Computed values

rhombohedral Ba₂BiTaO₆, neutral Ta_Bi, 40-atom supercell by DD-r2SCANH => cell spin magnetic moment 2 Bohr magnetons, largest atomic spin magnetic moment 1.109 Bohr magnetons
MgSO₄ (space group Pmn2₁, No. 31), Li_Mg, substituted fraction x = 1/4 by PBEsol => cell spin magnetic moment 0.996 Bohr magnetons, largest atomic spin magnetic moment 0.107 Bohr magnetons
Cu3N (space group Pm-3m), V substituting for Cu, 1 in 24 by BEEF-vdW => cell spin magnetic moment 2.013 Bohr magnetons, largest atomic spin magnetic moment 1.704 Bohr magnetons
Fe₅Ge₃ (space group P6₃/mcm, No. 193), In_Ge, substituted fraction x = 1/12 by HSE06 (remark: doubtful) => cell spin magnetic moment 56.37 Bohr magnetons